Calculated properties

AlGaN<sub>2</sub> in Pna2<sub>1</sub>; r2SCAN meta-GGA; net magnetization 0.00 μB/atom
Cs<sub>2</sub>SrC<sub>2</sub>O<sub>6</sub> in R-3m; rev-vdW-DF2; net magnetization 0.00 μB/atom
Zr3TaFe8 in R3m; r2SCAN meta-GGA; net magnetization 1.22 μB/atom
MnMgBi<sub>2</sub>O<sub>6</sub> in C2/c; r2SCAN+U; net magnetization 0.00 μB/atom
Ga2AlAsTe3 in Cm; r2SCAN meta-GGA; net magnetization 0.00 μB/atom
ZrIn<sub>2</sub>Se<sub>3</sub> in P2<sub>1</sub>/m; r2SCAN+rVV10; net magnetization 0.00 μB/atom
InCdSbTe in R3m; r2SCAN meta-GGA; net magnetization 0.00 μB/atom
IrMgO<sub>4</sub> in Cmmm; r2SCAN meta-GGA; net magnetization 0.17 μB/atom
AlZr<sub>3</sub>N in Cmcm; r2SCAN meta-GGA; net magnetization 0.00 μB/atom
In<sub>2</sub>PtBa in Cmcm; r2SCAN meta-GGA; net magnetization 0.00 μB/atom
RaHo2PdO5 in P4/mbm; r2SCAN meta-GGA (remark: 4f moments left out); net magnetization 0.00 μB/atom
Ag<sub>2</sub>Mg<sub>4</sub>Ca in P4<sub>2</sub>/mnm; r2SCAN meta-GGA; net magnetization 0.00 μB/atom
Al<sub>3</sub>Sm<sub>5</sub>BaSi<sub>9</sub>ON<sub>20</sub> in P1; HSE06 hybrid DFT (remark: 4f moments left out); net magnetization 0.00 μB/atom
CaNb2O4 in Pbcm; r2SCANh; net magnetization 0.00 μB/atom
Mg7Sn4 in Immm; r2SCAN+rVV10; net magnetization 0.00 μB/atom
Ti4MoCo3 in P4/mmm; r2SCAN meta-GGA; net magnetization 0.17 μB/atom
In<sub>3</sub>BiS<sub>4</sub> in Cc; HSE06+D3; net magnetization 0.00 μB/atom
In<sub>2</sub>BiSe<sub>3</sub> in Immm; r2SCAN+rVV10; net magnetization 0.00 μB/atom
Pd2AgBi in Fm-3m; r2SCAN meta-GGA; net magnetization 0.00 μB/atom
Ta2Te in P4/nmm; vdW-DF3-opt2; net magnetization 0.00 μB/atom
Cu<sub>3</sub>TbTe<sub>3</sub> in R-3; HSE06 hybrid DFT (remark: 4f moments left out); net magnetization 0.00 μB/atom
rock-salt ScAs; GGA-PBEsol; net magnetization 0.00 μB/atom
Sn2TeS in P21/m; r2SCAN+rVV10; net magnetization 0.00 μB/atom
CuNi<sub>2</sub>Mn<sub>3</sub>P<sub>6</sub>O<sub>24</sub> in R3; r2SCAN meta-GGA (remark: the magnetic order is undecided); net magnetization 0.12 μB/atom